Computed values

Cu2ZnTiTe4 (space group P31, No. 144), temperature: 900, bands: hse06, carriers: holes, doping: 19 by AMSET without the carriers' screening of phonons (r2SCAN's bands fitted to HSE06's, with spin-orbit coupling) → p-type carrier mobility at 900 K computed with AMSET 15 cm²/(V s), AMSET-calculated p-type mobility at 900 K along the axis with the second-highest mobility 16 cm²/(V s), polar optical phonon (POP) fraction of intrinsic hole scattering at 900 K 94 %, 1/τ_POP (holes, pure crystal, 900 K) 73.5 per ps, AMSET-calculated mobility at 900 K for a hole concentration of 10¹⁹ cm⁻³ 11 cm²/(V s), p-type conductivity at p = 10¹⁹ cm⁻³ and 900 K (AMSET) 17 S/cm
Cu3Au3Nb2Se8 (space group R3m, No. 160), temperature: 600, bands: hse06, carriers: holes, doping: 19 by strained cells' levels (r2SCAN, without spin-orbit coupling) → DP constant for holes 1.1 eV
GdTiMoO6 (space group Pna21, No. 33) by HSE06, on the structure from r2SCAN+U, of the electrons alone, at long wavelengths → refractive index n 2.347, Δn 0.095
In2PS (space group I41/amd) by r²SCAN → ρ_calc 5.73 g/cm3, formation energy ΔEcp relative to the most competing phases 119 meV/atom, atomization energy per atom 3.21 eV per atom, density of states at the Fermi energy 0.21 per eV per atom
Bi2MgO2F4 (space group P21/c, No. 14) by HSE06 → calculated minimum vertical gap between the valence and conduction bands 4.44 eV, ρ_calc 7.66 g/cm3, formation energy ΔEcp relative to the most competing phases -1 meV/atom
CdInPS (space group R3m), no spin by HSE06 → formation enthalpy -0.54 eV per atom
Ca2YN2 (space group P-3m1), spin-orbit: if heavy by phonons alone in r2SCAN, at 300 K → intrinsic (phonon-limited) resistivity ρe-ph at T = 300 K (r²SCAN plus SOC correction, if any) 8.94 μΩ cm, r2SCAN electron mean free path at 300 K, including any spin-orbit correction 52.7 nm
Ta5C4S2 (space group R-3m, No. 166) by r2SCAN+D4 → bulk modulus B0 114 GPa